tetragonal Al₂MnCr (P4mm) was studied in r²SCAN, where its real dielectric function ε1(633 nm) equals 4.2 and its ε2 at 633 nm equals 24.
tetragonal Pt₄ScCa₂Ge₃ (P4̄m2) was studied in r²SCAN, where its real dielectric function ε1(633 nm) equals 1.2 and its ε2 at 633 nm equals 9.4.